DFT results

## Na2GeN2 (space group I4/mmm, No. 139), ε_biax = +1.5% in the (100) plane, all other strains zero
CHGNet 0.3.0 (machine-learned potential) results
remark: without LO-TO splitting
top optical phonon: 822 cm-1

## Ti6InSn (space group Pm-3)
r2SCAN results
remark: without LO-TO splitting
top optical phonon: 328 cm-1